DFT results

| Formula | Space group | System | Theory | Remark | Lowest optical phonon frequency at Γ (imaginary shown as negative) [cm^-1] |
|---|---|---|---|---|---|
| Ni2GeO4 | #227 | pressurized to 4 GPa | HSE12s | - | 174.9 |
| Ti2SiN | #166 | - | PBEsol | - | 180.2 |
| V4C3 | #12 | - | PET-MAD-S 1.6 (machine-learned potential) | - | 212.4 |
| Li2Nb2Se3S | #156 | - | r²SCAN | - | 48.02 |
| Y2RuSi | #123 | - | MACE-MPA-0 (machine-learned potential) | - | 51.47 |
| HfRuCoGa | #216 | - | HSEsol | - | 191.5 |
| ScTi3Sb2P2 | P3m1 | - | PBEsol | - | 91.70 |
| VCrC | P3m1 | - | r²SCAN | doubtful: the cells may be in different spin or electronic states, so their differences needn't come from the stated change | 249.1 |